DFT results

formula, system, method, remark, result
amorphous HfO2 film surface with an areal OH density of 6.7/nm², "reaction O-H* + WCl5 → O-WCl4* + HCl, 1.19 nm² periodic slab, gas held at 10 Pa", transition-state theory on rev-vdW-DF2//r²SCAN+rVV10, this method missed its lab check on sticking probabilities; a higher saddle may lie on the way; one patch of a glass that a learned potential made; other bonds change too; the saddle may be that of another motion; with estimated vibrations, "decadic logarithm of the reverse reaction rate constant, k in s⁻¹, at 250 °C 12.5; log10 of the reaction probability at 250 °C 0.0"
clean molybdenum (110) surface, "reaction [C3H5O]* + MoCl5 → Cl* + [C3H5O]MoCl4* at a full inhibitor layer of acetone (bound by acetone → C3H5O* + ½ H2; 4.6 per nm²), 1.54 nm² periodic slab, gas held at 10 Pa", transition-state theory on optB88-vdW//r²SCAN+rVV10, "not checked against measurements; each molecule is taken to wait as the bound ion; from a constrained structure, not a true saddle; the top may be a constrained point on the way into the layer; with estimated vibrations", "decadic logarithm of the reverse reaction rate constant, k in s⁻¹, at 400 °C 11.2"
bare Ru(0001), "reaction WCl5 → WCl3* + Cl* + Cl* (in which further bonds part too), 1.01 nm² cell, gas at 10 Pa", transition-state theory on rev-vdW-DF2//r²SCAN+rVV10, this method missed its lab check on sticking probabilities; other bonds change too, "decadic logarithm of the reverse reaction rate constant, k in s⁻¹, at 250 °C 4.3"
"O-covered TiN(111) (1 ML O in the sites the next N layer would occupy), 1/3 of the O carrying H", "reaction O-H* + RuO4 → O* and (RuO4·H)*, 0.93 nm² periodic slab, gas held at 10 Pa", transition-state theory on r²SCAN+rVV10, this method missed its lab check on sticking probabilities, "decadic logarithm of the reverse reaction rate constant, k in s⁻¹, at 250 °C 4.0; log10 of the reaction probability at 250 °C 0.0"
clean C54-TiSi2(001), "reaction HfCp(NMe2)3 → Hf(C5H5)(NMe2)2* + NMe2* (HfCp(NMe2)3 = (cyclopentadienyl)tris(dimethylamido)hafnium), 1.57 nm² periodic slab, gas held at 10 Pa", transition-state theory on optB88-vdW//r²SCAN+rVV10, r2SCAN+rVV10 missed its lab check on sticking probabilities; a higher saddle may lie on the way; other bonds change too; the slab has a lower form, "decadic logarithm of the reverse reaction rate constant, k in s⁻¹, at 250 °C 9.7"
amorphous SiO2 film surface with an areal OH density of 4.1/nm², "reaction O-H* + Ru(acac)3 → O-Ru(acac)2* + Hacac (Ru(acac)3 = tris(acetylacetonato)ruthenium) at a full inhibitor layer of acetic acid (bound by AcOH + OH* → C2H3O2* + H2O; 3.4 per nm²), less one molecule per cell,, 1.45 nm² periodic slab, gas held at 10 Pa", transition-state theory on HSE06-D3(BJ)//r²SCAN+rVV10, "not checked against measurements; from a constrained structure, not a true saddle; one patch of a glass that a learned potential made; the slab has a lower form; the top may be a constrained point on the way into the layer; with estimated vibrations", "decadic logarithm of the reverse reaction rate constant, k in s⁻¹, at 250 °C 3.9; log10 of the reaction probability at 250 °C -15.5"
amorphous Al2O3 film surface with an areal OH density of 7.2/nm², "reaction W(CO)6 → W(CO)5* + CO, 1.11 nm² periodic slab, gas held at 10 Pa", transition-state theory on optB88-vdW//r²SCAN+rVV10, r2SCAN+rVV10 missed its lab check on sticking probabilities; one patch of a glass that a learned potential made; other bonds change too; the slab has a lower form, "decadic logarithm of the reverse reaction rate constant, k in s⁻¹, at 250 °C 6.6; log10 of the reaction probability at 250 °C -9.1"
native-oxide model for ruthenium consisting of a disordered RuO2 layer on Ru(0001) with 3.8 OH per square nanometre, "reaction O-H* + Ru(tmm)(CO)3 → O-Ru(CO)3(tmm·H)* (Ru(tmm)(CO)3 = tricarbonyl(trimethylenemethane)ruthenium), 1.57 nm² periodic slab, gas held at 10 Pa", transition-state theory on rev-vdW-DF2//r²SCAN+rVV10, this method missed its lab check on sticking probabilities; a lower path may exist; its electronic state is in doubt; one patch of a glass that a learned potential made, "decadic logarithm of the reverse reaction rate constant, k in s⁻¹, at 250 °C 2.4"
clean copper (111) surface, "reaction Hf(NEtMe)4 → C12H31HfN4* + H* (by C-H scission; Hf(NEtMe)4 = tetrakis(ethylmethylamido)hafnium) at a full inhibitor layer of 3-hexyne (bound by hexyne → C6H9* + ½ H2; 2.7 per nm²), 1.48 nm² periodic slab, gas held at 10 Pa", transition-state theory on r²SCAN+rVV10, "not checked against measurements; a product has no bond to the surface, and might desorb; an unconfirmed saddle; the inhibitors move aside, over an unknown barrier; with estimated vibrations", "decadic logarithm of the reverse reaction rate constant, k in s⁻¹, at 250 °C 11.3"
amorphous Si3N4 slab with NH2 and NH densities of 4.3 and 4.3 nm⁻² bearing the N-MoCl4* species left when MoCl5 reacts with N-H* and gives off HCl, "reaction MoCl4* + H2 → MoHCl3* + HCl, 1.16 nm² periodic slab, gas held at 10 Pa", transition-state theory on HSE06-D3(BJ)//r²SCAN+rVV10, not checked against measurements; its edge-sharing tetrahedra may be unusually reactive; one patch of a glass that a learned potential made; the adsorbed by-product has given its proton to another atom; the precursor's own reaction is doubtful; the slab has a lower form, "decadic logarithm of the reverse reaction rate constant, k in s⁻¹, at 250 °C 8.5"
Cu2O(100) with 5.6 bridging OH/nm² (model of native copper oxide), "reaction [C2H5O]* + Hf(NMe2)4 → NMe2* + [C2H5O]Hf(NMe2)3 (Hf(NMe2)4 = tetrakis(dimethylamido)hafnium) at a full inhibitor layer of ethanol (bound by EtOH + OH* → C2H5O* + H2O; 5.6 per nm²), 1.43 nm² periodic slab, gas held at 10 Pa", transition-state theory on optB88-vdW//r²SCAN+rVV10, "not checked against measurements; a higher saddle may lie on the way; from a constrained structure, not a true saddle; in the adsorbed product the ligand only bridges to the surface; with estimated vibrations", "decadic logarithm of the reverse reaction rate constant, k in s⁻¹, at 250 °C 10.4"
OH-covered wurtzite CoO(0001) (5.7 bridging OH/nm²) as a model for the native oxide on Co, "reaction O-H* + Hf(NEtMe)4 → O-Hf(NEtMe)3* + HNEtMe (Hf(NEtMe)4 = tetrakis(ethylmethylamido)hafnium), 1.40 nm² periodic slab, gas held at 10 Pa", transition-state theory on HSE06-D3(BJ)//r²SCAN+rVV10, r2SCAN+rVV10 missed its lab check on sticking probabilities, "decadic logarithm of the reverse reaction rate constant, k in s⁻¹, at 250 °C 4.8; log10 of the reaction probability at 250 °C 0.0"
amorphous Ta2O5 film surface with an areal OH density of 4.7/nm², "reaction O-H* + Si(nPr)(OMe)3 → O-Si(nPr)(OMe)2* + MeOH (Si(nPr)(OMe)3 = trimethoxy(propyl)silane), 1.27 nm² periodic slab, gas held at 10 Pa", transition-state theory on ωB97M-V//r²SCAN+rVV10, r2SCAN+rVV10 missed its lab check on sticking probabilities; one patch of a glass that a learned potential made; other bonds change too; the saddle may be that of another motion; the slab has a lower form, "decadic logarithm of the reverse reaction rate constant, k in s⁻¹, at 250 °C -3.2"
clean tungsten (110) surface, "reaction MoCl5 → MoCl4* + Cl* at a full inhibitor layer of bis(dimethylamino)dimethylsilane (bound by SiMe2(NMe2)2 → SiC4H12N* + C2H6N*; 1.3 per nm²), 1.48 nm² periodic slab, gas held at 10 Pa", transition-state theory on rev-vdW-DF2//r²SCAN+rVV10, "not checked against measurements; an unconfirmed saddle; the inhibitors move aside, over an unknown barrier; with estimated vibrations", "decadic logarithm of the reverse reaction rate constant, k in s⁻¹, at 400 °C 11.6; log10 of the reaction probability at 400 °C 0.0"
"Mo native oxide, modeled as a-MoO3 with 4.1 OH/nm²", "reaction Ru(dmbd)(CO)3 → Ru(dmbd)(CO)2* + CO (Ru(dmbd)(CO)3 = tricarbonyl(2,3-dimethylbutadiene)ruthenium), 1.46 nm² periodic slab, gas held at 10 Pa", transition-state theory on rev-vdW-DF2//r²SCAN+rVV10, "this method missed its lab check on sticking probabilities; an approximate top, which may be no true saddle; its electronic state is in doubt; one patch of a glass that a learned potential made", "decadic logarithm of the reverse reaction rate constant, k in s⁻¹, at 250 °C 9.1; log10 of the reaction probability at 250 °C -8.9"
"amorphous WO3, OH coverage 4.1 nm⁻² (native WOx model)", "reaction O-H* + Ru(EtCp)2 → O-Ru(EtCp)* + EtCpH (Ru(EtCp)2 = bis(ethylcyclopentadienyl)ruthenium) at a full inhibitor layer of acetic acid (bound by AcOH + OH* → C2H3O2* + H2O; 3.4 per nm²), less one molecule per cell,, 1.46 nm² periodic slab, gas held at 10 Pa", transition-state theory on rev-vdW-DF2//r²SCAN+rVV10, "not checked against measurements; from a constrained structure, not a true saddle; one patch of a glass that a learned potential made; with estimated vibrations", "decadic logarithm of the reverse reaction rate constant, k in s⁻¹, at 250 °C 11.2; log10 of the reaction probability at 250 °C -11.8"